First-principles data

| Compound | Theory | Remark | Shortest adatom–Ta bond length at the saddle point of the hop with the lowest activation energy [Å] | Saddle-point height over the outermost atom of the clean surface, lowest-energy hopping path [Å] | Bader charge at the saddle point for the most favorable hop [e] | Hirshfeld spin moment (absolute value) of the diffusing adatom at the top of the lowest hopping barrier [μB] |
|---|---|---|---|---|---|---|
| single adatom of W on Ta(110) with one quarter of its top-layer sites taken by Mo | r2SCAN+rVV10 | the added element's arrangement is assumed | 2.42 | 1.81 | -0.51 | 0.60 |